Calculated properties

Calculations on Cl2 adsorbed on Ge(100)-(2×1), with one Cl on each dimer atom (coverage 0.78 per nm², intact) with r²SCAN+rVV10 (remark: at best metastable, as a reacted form is lower in r2SCAN+rVV10) yield a shortest intermolecular-type (nonbonded) Cl···Cl distance, adsorbed species to surface of 3.15 Å and a largest Δd(Cl-Cl) on adsorption of 0.008 Å.